[HSE] rhombohedral Ga2Al4As5Sb in R3, no. 146, Ge substituting for Al (next to 4 As), 1 in 16: computed largest energy gap near the Fermi level = 0.775 eV, computed ε(lowest unoccupied) − ε(highest occupied) = 0.000 eV
[HSE] tetragonal AgHg2GaSe4 in I-42m, no. 121: computed largest energy gap near the Fermi level = 0.573 eV, computed ε(lowest unoccupied) − ε(highest occupied) = 0.573 eV
[OFR2] orthorhombic GaAl2BAs4 in Pmm2, no. 25: computed largest energy gap near the Fermi level = 0.763 eV, computed ε(lowest unoccupied) − ε(highest occupied) = 0.763 eV
[HSE03] tetragonal ZrO2, Ru substituting for Zr, 1 in 16: computed largest energy gap near the Fermi level = 2.125 eV, computed ε(lowest unoccupied) − ε(highest occupied) = 2.125 eV, cell spin magnetic moment = 2 μB, maximum atom-resolved spin moment = 1.289 μB [measured: undoped ZrO2 (tetragonal, P42/nmc): band gap = 5.8 eV]
[r²SCAN] tetragonal ordered Ga0.75Al0.25Sb in P-4m2, no. 115, In substituting for Ga (site 1 of 2), 1 in 12: computed largest energy gap near the Fermi level = 0.621 eV, computed ε(lowest unoccupied) − ε(highest occupied) = 0.621 eV
[mTASK] tetragonal Pb6CdTe7 in I4/mmm, no. 139: computed largest energy gap near the Fermi level = 0.998 eV, computed ε(lowest unoccupied) − ε(highest occupied) = 0.998 eV
[r²SCAN] Ni2SiO4 spinel, Li substituting for Si, 1 in 4: computed largest energy gap near the Fermi level = 0.985 eV, computed ε(lowest unoccupied) − ε(highest occupied) = 0.000 eV
[mBEEF] tetragonal BeCd4Te5 in I-4, no. 82, Zn substituting for Cd, 1 in 12: computed largest energy gap near the Fermi level = 1.595 eV, computed ε(lowest unoccupied) − ε(highest occupied) = 1.595 eV